First-principles data

compound  space group  case  theory  result
Cu-Al compound CuAl6  R-3  -  PBEsol  atomic volume 15 Å³/atom
iron thallium sulfide (Fe2TlS2)  I4/mmm  (100) facet, 7.3 Å slab  PBEsol  DOS near E_F (about ±0.2 eV) 0.609 states/eV per atom
Cs2ZnP2Se6  P-1  Al atom occupying a Zn lattice site (AlZn), substituted fraction x = 1/4  PBEsol  net spin magnetic moment per cell 1 μ_B; largest on-site spin moment 0.186 μ_B
Ti2ZnN MAX phase  -  Pd atom occupying a Zn lattice site (PdZn), substituted fraction x = 1/8  r2SCAN  unit-cell parameter a 2.993 Å; unit cell dimension c 13.37 Å; average of the 12 shortest interatomic distances from the doping site 2.894 Å; atomic volume change ΔΩ/Ω_0 -0.236 %